formula & space group & system & functional & remark & result \\
\hline
Sr$_{2}$Ta$_{2}$O$_{7}$ & Cmcm & +2.25% shear strain between [100] and [001] & r2SCAN meta-GGA & - & ε$_{∞}$ (isotropic average) 4.125; directionally averaged long-wavelength refractive index 2.031 \\
Al$_{2}$SnSe & I$\bar{4}$2d & - & DFT (PBEsol) & doubtful & ε$_{∞}$ (isotropic average) 13.68; direction-averaged lattice contribution to the thermal conductivity at 300 K 9.657 W/(m·K); lattice thermal conductivity κ$_{⊥}$ (normal to c) at 300 K 10.14 W/(m·K); lattice thermal conductivity in the c direction at 300 K 8.692 W/(m·K); mean κ$_{lat}$ of the monoisotopic crystal at T = 300 K 9.957 W/(m·K); directionally averaged long-wavelength refractive index 3.699 \\
Ba$_{3}$Sb$_{2}$O$_{8}$ & R$\bar{3}$m & on the lattice of Ba3As2O8 & AK13 & - & ε$_{∞}$ (isotropic average) 3.466; directionally averaged long-wavelength refractive index 1.862; optical birefringence (extraordinary minus ordinary) 0.068 \\
Cd$_{2}$SnGeN$_{4}$ & I$\bar{4}$ & on the lattice of Zn2SnGeN4 & DFT (PBEsol) & doubtful & ε$_{∞}$ (isotropic average) 7.483; directionally averaged long-wavelength refractive index 2.736 \\
Rb$_{3}$AuC$_{4}$N$_{4}$ & R3c & - & DFT (PBEsol) & - & ε$_{∞}$ (isotropic average) 2.661; directionally averaged long-wavelength refractive index 1.631; optical birefringence (extraordinary minus ordinary) -0.005 \\
Ca$_{6}$AlGa$_{3}$As$_{8}$ & P1 & - & DFT (PBEsol) & doubtful & ε$_{∞}$ (isotropic average) 11.44; directionally averaged long-wavelength refractive index 3.382 \\
Zn$_{5}$Se$_{3}$STe & Cm & - & DFT (PBEsol) & doubtful & ε$_{∞}$ (isotropic average) 7.585; directionally averaged long-wavelength refractive index 2.754 \\
Cs$_{2}$AgAs & Cmcm & +4.5% biaxial strain in the (001) plane & DFT (PBEsol) & doubtful & ε$_{∞}$ (isotropic average) 7.337; directionally averaged long-wavelength refractive index 2.709 \\
Al2S3 & Cc & - & r2SCAN+D3(BJ) & - & ε$_{∞}$ (isotropic average) 4.518; directionally averaged long-wavelength refractive index 2.126 \\
SrCa$_{5}$O$_{6}$ & C2/m & - & DFT (PBEsol) & - & ε$_{∞}$ (isotropic average) 3.864; directionally averaged long-wavelength refractive index 1.966 \\
Cu$_{3}$TaSe$_{2}$STe & Cm & - & DFT (PBEsol) & - & ε$_{∞}$ (isotropic average) 7.927; directionally averaged long-wavelength refractive index 2.815 \\
Li$_{4}$CuNI$_{2}$ & Immm & - & DFT (PBEsol) & doubtful & ε$_{∞}$ (isotropic average) 5.192; directionally averaged long-wavelength refractive index 2.279 \\
NaLi3B2F10 & C2/m & - & r2SCAN+D3(BJ) & - & ε$_{∞}$ (isotropic average) 1.806; directionally averaged long-wavelength refractive index 1.344 \\
HgBe$_{3}$S$_{3}$Se & R3m & -2% uniaxial strain along [11-20] & DFT (PBEsol) & doubtful & ε$_{∞}$ (isotropic average) 6.666; directionally averaged long-wavelength refractive index 2.582 \\
Cs$_{2}$Na$_{2}$OI$_{2}$ & I4/mmm & - & HLE16 & - & ε$_{∞}$ (isotropic average) 2.576; directionally averaged long-wavelength refractive index 1.605; optical birefringence (extraordinary minus ordinary) 0.037 \\
SrSnP$_{2}$O$_{8}$ & C2/m & - & r2SCAN+D3(BJ)-ATM & - & ε$_{∞}$ (isotropic average) 2.784; directionally averaged long-wavelength refractive index 1.668 \\